harmonic transition-state theory on optB88-vdW//rev-vdW-DF2 gives Rh(CH<sub>2</sub>CHCH<sub>2</sub>)(CO)<sub>2</sub>(a) → Rh(CH<sub>2</sub>CHCH<sub>2</sub>)(CO)(a) + CO(a) on Rh(211) precovered with 1.9 × 10¹⁴ CH<sub>2</sub>CHCH<sub>2</sub>/cm² (in-plane cell area 1.07 nm²) (remark: the same calculation in rev-vdW-DF2 missed its lab check on clean surfaces' barriers; the layer rearranges into a higher form than its reference, and a lower one may exist; may be too fast, as any rise to the separated fragments isn't counted) a log10 k<sub>fwd</sub> (s⁻¹) at 200 °C of 10.8, a log10 k<sub>fwd</sub> (s⁻¹) at 300 °C of 11.2, a log10 k<sub>fwd</sub> (s⁻¹) at 400 °C of 11.6 and a log₁₀ of the reaction probability per gas-surface collision at 300 °C, without blocking by the layer of 0.0.
harmonic transition-state theory on optB88-vdW//rev-vdW-DF2 predicts that the reaction Ru(chd)(CO)3* → Ru(CO)3* + chd* on Al/Ru-terminated RuAl(110) (chd: 1,3-cyclohexadiene) (remark: the same calculation in rev-vdW-DF2 missed its lab check on barriers; a lower path, on which other bonds change too, may exist; the barrier may be far too high, as the path may not begin at the reactant's lowest pose; DFT didn't follow the whole path) has a log10 k<sub>fwd</sub> (s⁻¹) at 200 °C of -5.2, a log10 k<sub>fwd</sub> (s⁻¹) at 300 °C of -2.0, a log10 k<sub>fwd</sub> (s⁻¹) at 400 °C of 0.2, a log10 of the reverse reaction rate per site in s⁻¹ at unit coverages and 300 °C of -6.4 and a log₁₀ of the surface reaction probability per collision from the gas phase at 300 °C of 0.0.